{"formula": "Ba2Zn", "sg": "I4/mmm", "case": "Mg substituting for Zn, 1 in 9", "xc": "r²SCAN", "lattice constant a [Å]": 4.173, "lattice constant c [Å]": 15.28, "mean distance from the doped site to its 8 nearest neighbours [Å]": 3.622, "change in volume per atom [%]": 1.521}
{"formula": "FeTa4Zn", "sg": "P4/mcc, No. 124", "xc": "r²SCAN", "lattice constant a [Å]": 6.192, "lattice constant c [Å]": 5.055}
{"formula": "KNbO3", "sg": "Pm, No. 6", "case": "Al(Nb) defect, 1 of 8 replaced", "xc": "GGA-PBEsol", "remark": "doubtful: the cells may differ in a second way, such as a distortion that only some of them made, so their differences needn't come from the stated change", "lattice constant a [Å]": 3.993, "lattice constant b [Å]": 3.965, "lattice constant c [Å]": 3.968}
{"formula": "PTa", "sg": "I4_1md, No. 109", "case": "S(P) defect, 1 of 18 replaced", "xc": "r²SCAN", "lattice constant a [Å]": 3.318, "lattice constant c [Å]": 11.42, "mean distance from the doped site to its 6 nearest neighbours [Å]": 2.534, "change in volume per atom [%]": -0.195}
{"formula": "CHf2Pb", "sg": "P6_3/mmc, No. 194", "case": "P(C) defect, 1 of 8 replaced", "xc": "r²SCAN", "lattice constant a [Å]": 3.406, "lattice constant c [Å]": 14.60, "mean distance from the doped site to its 6 nearest neighbours [Å]": 2.461, "change in volume per atom [%]": 2.305}
{"formula": "CoMnNi2", "sg": "P4/mmm, No. 123", "xc": "GGA-PBEsol", "lattice constant a [Å]": 3.451, "lattice constant c [Å]": 3.551}
{"formula": "Mg2Pb3S3Se2", "sg": "C2/m, No. 12", "xc": "r²SCAN", "lattice constant a [Å]": 7.018, "lattice constant b [Å]": 4.050, "lattice constant c [Å]": 17.10}
{"formula": "As4B2In3Sb", "sg": "P1, No. 1", "case": "Ge(As) defect (site 2 of 4), 1 of 16 replaced", "xc": "r²SCAN", "lattice constant a [Å]": 3.938, "lattice constant b [Å]": 5.651, "lattice constant c [Å]": 10.79, "mean distance from the doped site to its 4 nearest neighbours [Å]": 2.537, "change in volume per atom [%]": -0.192}